Computed values

Crystal & Symmetry & Method & Result \\
\hline
C14H13BrF4N2O & P-1 & r²SCAN with spin–orbit coupling & valence spin splitting 0.00 meV; valence spin splitting coefficient α 0.00 eV Å; conduction spin splitting 0.00 meV; conduction spin splitting coefficient α 0.00 eV Å \\
Zn₂P₂S₇ & C2, monoclinic & r²SCAN with spin–orbit coupling & valence spin splitting 1 meV; conduction spin splitting 0.00 meV \\